r2SCAN gives Ba2InSbO6 (Fm-3m) a bulk elastic modulus of 149 GPa. In experiments on ZnSe (F-43m), the band gap is 2.58 eV (sphalerite, at Γ). HSE06 gives sphalerite ZnSe a computed Eg^dir of 2.48 eV. r2SCAN+rVV10 with HSE06 band edges gives WSi2N4 on MoTeSe (remark: this method failed a lab check: barrier for holes) a band offset VBM(MoTeSe) − VBM(WSi2N4) of -0.0536 eV. r2SCAN+rVV10 predicts that rock-salt gadolinium antimonide (100) covered by cubic Mo3Ge (100) has a work of separation of 2.00 J/m^2, a shortest interfacial contact distance of 2.61 Å and a work function difference (Mo3Ge minus GdSb) of -0.0325 eV. HSE06 with spin–orbit coupling gives the interface of In0.25Al0.625Ga0.125Sb with InAsSb (Sb fraction 0.4375) (substrate: InAs0.5625Sb0.4375(110)) (remark: a layer has next to no gap) a band offset CBM(InAs0.5625Sb0.4375) − CBM(In0.25Al0.625Ga0.125Sb) of -1.18 eV, a band offset VBM(In0.25Al0.625Ga0.125Sb) − VBM(InAs0.5625Sb0.4375) of 0.0261 eV, a computed Eg(In0.25Al0.625Ga0.125Sb) of 1.18 eV and a computed Eg(InAs0.5625Sb0.4375) of 0.0204 eV. r2SCAN+rVV10 gives monoclinic tantalum pentoxide (100) covered by cubic vanadium nitride (100) a shortest interfacial contact distance of 2.01 Å and an interface dipole Δ of -0.806 eV. r2SCAN+rVV10 predicts that tetragonal tungsten trioxide (001) covered by CsCl-type PrHg (100) has a shortest interfacial contact distance of 2.43 Å and an interface dipole Δ of -2.67 eV. r2SCAN+rVV10 with HSE06 band edges predicts that I-42d AgInTe2(001) on P21/c Ag2SiS3(001) has a band offset VBM(AgInTe2) − VBM(Ag2SiS3) of 0.735 eV and a band offset CBM(AgInTe2) − CBM(Ag2SiS3) of -0.975 eV. r2SCAN+rVV10 predicts that a vertical zirconium disulfide/MoTeS heterostructure of monolayers has a binding energy Eb of 15.5 meV Å⁻², a d_int of 3.30 Å and an interface dipole Δ of 0.0202 eV. r2SCAN+rVV10 with HSE06 band edges gives fluorite-type nickel disilicide (111)/fluorite calcium fluoride (111) (remark: this method failed a lab check: a barrier's change between two metals on one substrate) an n-type Schottky barrier of 2.60 eV and a p-type Schottky barrier of 6.89 eV. r2SCAN+rVV10 predicts that C2/m MgV2O6(001) on Fd-3m Si(111), fit 3 has a shortest interfacial contact distance of 1.72 Å. HSE06 with r2SCAN's spin-orbit shift gives a vertical magnesium hydroxide/WSSe heterostructure of monolayers a computed Eg(WSSe) of 1.90 eV and a computed Eg(Mg(OH)2) of 4.69 eV.